Simulation summary

Rb2Cu3PuF12 (space group P-1, #2) was studied in r²SCAN+U, where its 4p orbital population per Rb atom (occupied states) equals 6.0, its occupied Rb 4p band center relative to the valence band maximum equals -9.80 eV, its 3d orbital population per Cu atom (occupied states) equals 9.1, its occupied Cu 3d band center relative to the valence band maximum equals -1.95 eV, its 6d orbital population per Pu atom (occupied states) equals 1.1 and its occupied Pu 6d band center relative to the valence band maximum equals -4.77 eV.
Cs6PbS4 (space group P6_3mc, #186) was studied in r²SCAN+rVV10, where its 5p orbital population per Cs atom (occupied states) equals 5.9, its occupied Cs 5p band center relative to the valence band maximum equals -9.07 eV, its 6s orbital population per Pb atom (occupied states) equals 1.9, its occupied Pb 6s band center relative to the valence band maximum equals -7.03 eV, its 6p orbital population per Pb atom (occupied states) equals 1.8 and its 3p orbital population per S atom (occupied states) equals 5.2.
VFeIrAl (space group F-43m, #216) was studied in r2SCAN, where its 3p orbital population per Al atom (occupied states) equals 2.6 and its centre of gravity of the occupied Al 3p states with respect to the Fermi energy equals -4.12 eV.
La2MnRhSi4 (space group Amm2, #38) was studied in r2SCAN, where its 5d orbital population per La atom (occupied states) equals 2.3, its centre of gravity of the occupied La 5d states with respect to the Fermi energy equals -2.74 eV, its 4f orbital population per La atom (occupied states) equals 0.2, its centre of gravity of the occupied La 4f states with respect to the Fermi energy equals -1.98 eV, its 3d orbital population per Mn atom (occupied states) equals 5.6 and its centre of gravity of the occupied Mn 3d states with respect to the Fermi energy equals -3.03 eV.
Within r2SCAN, CsNa2Cu3As2 (space group R-3m) is found to have a 5p orbital population per Cs atom (occupied states) of 6.0, an occupied Cs 5p band center relative to the valence band maximum of -9.54 eV, a 3d orbital population per Cu atom (occupied states) of 9.8, an occupied Cu 3d band center relative to the valence band maximum of -2.62 eV, a 4s orbital population per As atom (occupied states) of 1.7 and an occupied As 4s band center relative to the valence band maximum of -10.60 eV.
Within r2SCAN, La2MgIn (space group P4/mmm, #123) is found to have a 5p orbital population per In atom (occupied states) of 2.3 and a centre of gravity of the occupied In 5p states with respect to the Fermi energy of -1.33 eV.
MgTi2O4 (space group P1, #1) was studied in r²SCAN+U, where its 3d orbital population per Ti atom (occupied states) equals 2.1, its occupied Ti 3d band center relative to the valence band maximum equals -3.75 eV, its 2p orbital population per O atom (occupied states) equals 5.1 and its occupied O 2p band center relative to the valence band maximum equals -5.33 eV.
Zr10Ge6C (space group P-31m, #162) was studied in r2SCAN, where its 2p orbital population per C atom (occupied states) equals 3.3 and its centre of gravity of the occupied C 2p states with respect to the Fermi energy equals -2.95 eV.